1. monoclinic Cu₂HgSeSiTe₃ [Cm, No. 8], -2.4% uniaxial strain parallel to [100]: DFT-r2SCAN volume 26.4 Å³ per atom
2. spinel nickel germanate, +1% (001) biaxial strain: DFT-r2SCAN net magnetic moment 0.57 μB per atom